Computed values

1. Sr2Ni2As2N (space group C2/m, monoclinic), germanium at the arsenic position (Ge_As), 1 out of 8: DFT (PBEsol) electronic DOS in a window of about ±0.4 eV centered on the Fermi energy 0.593 states/eV per atom
2. TiPtSi (space group P6_3mc, hexagonal), zinc at the platinum position (Zn_Pt), 1 out of 12: HSE06 hybrid DFT electronic DOS in a window of about ±0.4 eV centered on the Fermi energy 0.252 states/eV per atom
3. In3Ga2Te5 (space group C2/m), Hg substituting for Ga, 1 in 6: r2SCAN meta-GGA electronic DOS in a window of about ±0.4 eV centered on the Fermi energy 0.370 states/eV per atom
4. Ba4BiSe2 (space group I4_1/amd, tetragonal), neutral selenium monovacancy (V_Se), 28 atoms per supercell: AM05 (remark: doubtful: the average over energy may be far from the value at the Fermi level itself, and can even change the other way) electronic DOS in a window of about ±0.4 eV centered on the Fermi energy 0.696 states/eV per atom
5. MgLa12In3 (space group P4/mmm), Hf substituting for La (site 2 of 5), 8.33% Hf: DFT (PBEsol) electronic DOS in a window of about ±0.4 eV centered on the Fermi energy 1.261 states/eV per atom
6. CaZnSn (space group F-43m, cubic), cadmium at the tin position (Cd_Sn), 1 out of 8: r2SCAN meta-GGA electronic DOS in a window of about ±0.4 eV centered on the Fermi energy 0.219 states/eV per atom
7. MgIrP (space group Pnma): r2SCAN+SOC electronic DOS in a window of about ±0.4 eV centered on the Fermi energy 0.297 states/eV per atom
8. LaPd4Sn2 (space group P4_2/mnm, tetragonal): HSE06 hybrid DFT electronic DOS in a window of about ±0.4 eV centered on the Fermi energy 0.464 states/eV per atom